First-principles data

AgNiSO4F (P-1), neutral F vacancy, 32-atom cell by HSE06 => computed widest band gap in the vicinity of the Fermi level 1.953 eV, computed energy gap between occupied and unoccupied states 1.171 eV, total magnetic moment per cell 1 Bohr magnetons, largest on-site spin moment 1.780 Bohr magnetons
VCuAl (I4mm), neutral H interstitial, 27-atom cell, from the pure elements by LDA (remark: doubtful: it includes the strain energy of another functional's geometry) => formation energy -0.40 eV
Pb3Sn2SSe4 (100) (No. 139), 6.4-Å-thick slab by PBEsol => γ_surf 0.55 J m⁻²
Ag4SbSe4 (110) (No. 12), 14.7-Å-thick slab by PBEsol => γ_surf 0.27 J m⁻²